First-principles data

At the BEEF-vdW level, GeSi3Y2 (C2221, No. 20) shows a D(E) averaged from about 0.4 eV below to about 0.4 eV above EF of 0.384 states/eV per atom and a mixing energy relative to YSi2 and YGe2 in the I41/amd structure of 21.97 meV atom⁻¹.

At the r2SCAN level, AlBi2O6Sc (R3, No. 146) (+0.75% (0001) biaxial strain) (remark: without LO-TO splitting) shows a highest Γ-point phonon frequency of 704 cm^-1.